First-principles data

When the (10-10) face of LiIrF6 [R-3] (4.5 Å thick) is calculated with DFT-HSE06, the highest spin moment of any atom is 1.091 Bohr magnetons.
When a 2D sheet of Mn2NiO8 [P-3] (1 layer thick) is calculated with LDA+U, the highest spin moment of any atom is 1.657 Bohr magnetons.
When Ca4In8O15N [P1] is calculated with DFT (LDA), the highest spin moment of any atom is 0.436 Bohr magnetons.
When a Re dopant on a Hf site in OII-HfO2 (site fraction 1/8) is calculated with DFT-PBEsol (remark: doubtful: differences from other cells or methods may come from unequal k-meshes, smearings or other settings), the highest spin moment of any atom is 1.561 Bohr magnetons.
We ran PBEsol+U on an As dopant on a Cu site in 3R-LaCuO2 (site fraction 1/8) (remark: doubtful: differences from other cells or methods may come from unequal k-meshes, smearings or other settings) and found that its highest spin moment of any atom is 1.147 Bohr magnetons.
We ran DFT-HSE06 on a Bi dopant on a Mg site in rutile MgF2 (site fraction 1/8) (remark: doubtful: differences from other cells or methods may come from unequal k-meshes, smearings or other settings) and found that its highest spin moment of any atom is 0.212 Bohr magnetons.
When the (11-20) face of Cr4AlGeC2 [P-6m2] (4.3 Å thick) is calculated with DFT-r2SCAN (remark: doubtful), the highest spin moment of any atom is 2.707 Bohr magnetons.
When the (110) surface of Ra2LaOsO6 [Fm-3m] (12.2 Å film) is calculated with DFT-r2SCAN (remark: not the ground state), the highest spin moment of any atom is 1.566 Bohr magnetons.